bare Cu(100), ordered monolayer of the thiol C11H24S (R-SH → RS* + ½ H2, R = undecyl), 3.94 molecules per nm², 1 per cell / optB88-vdW on rev-vdW-DF2 geometries (remark: this kind of calculation missed its lab check; without the metal adatoms that real thiolates bind; such changes were mostly too negative; noisy by about 0.05 eV) / ΔΦ: -1.47 eV